baddeleyite-type hafnia, substitutional carbon on the oxygen site adjacent to a lithium interstitial defect (C$_{\mathrm{O}}$–Li$_{\mathrm{i}}$), charge state +1, at the O site coordinated by 4 Hf at 2.14–2.25 Å; DFT-r2SCAN; Bader charge on a single Hf atom at 3.7 Å from the defect centre 2.64 e; Bader charge on a single O atom at 3.9 Å from the defect centre -1.34 e; Bader charge on a single Hf atom at 3.9 Å from the defect centre 2.64 e; Bader charge on a single O atom at 5.6 Å from the defect centre -1.33 e